| Compound | Symmetry | Case | Theory | Computed band gap [eV] | expt. |
|---|---|---|---|---|---|
| Cu2Ga | P-3m1 | - | hybrid DFT (HSE06) | 0.00 | - |
| PbCd5Te3S3 | P1 | - | hybrid DFT (HSE06) | 1.95 | - |
| Sc2InN3 | I4/mmm | under 10 GPa | revPBE0 | 2.31 | - |
| NiTi | P2_1/m | +2.4% shear deformation between [100] and [010] | hybrid DFT (HSE06) | 0.00 | unstrained NiTi (martensite, P21/m): band gap = 0 eV (metallic, no gap) |
| Sc3In3GaN7 | R3m | +1% biaxial strain in (0001), no Poisson relaxation | hybrid DFT (HSE06) | 1.73 | - |
| La2AgMg | Amm2 | lattice fixed to that of Sr2AgMg | LDA+U | 0.00 | - |
| InGaPSb | Pmn2_1 | - | AM05 | 0.00 | - |
| BeZnPb2P2As2 | P1 | - | hybrid DFT (HSE06) | 0.50 | - |